DFT results

Formula & Case & Method & Remark & Result \\
\hline
reaction Ru(PhEt)(chd)* + O* → Ru(PhEt)* + cyclo[CH(O)CH2CH2CHCHCH]* on Ru(0001) precovered with 7.5 O per nm² & 1.59 nm² cell, PhEt: ethylbenzene, chd: 1,3-cyclohexadiene & harmonic transition-state theory on r2SCAN+rVV10//rev-vdW-DF2 & the same calculation in rev-vdW-DF2 missed its lab check on clean surfaces' barriers; only an estimate, as no saddle converged; may be too fast, as any rise to the separated fragments isn't counted & log10 of the forward rate coefficient in s⁻¹ per surface site at 200 °C, for unit coverages of the reactants -12.7; log10 of the forward rate coefficient in s⁻¹ per surface site at 300 °C, for unit coverages of the reactants -8.1; log10 of the forward rate coefficient in s⁻¹ per surface site at 400 °C, for unit coverages of the reactants -4.8 \\
dissociation of adsorbed Mo(cyclo[C(CHCH₃)CHCHCHCHCH]) into Mo* and cyclo[C(CHCH₃)CHCHCHCHCH]* on Mo(321) & - & harmonic transition-state theory on RPBE//rev-vdW-DF2 & no saddle, as the path falls straight to the products & 200 °C forward rate constant, log10(k/s⁻¹) 8.4; 300 °C forward rate constant, log10(k/s⁻¹) 9.2; 400 °C forward rate constant, log10(k/s⁻¹) 9.7; log10 of the reverse rate constant in s⁻¹ at 300 °C, per site at unit coverages 8.7 \\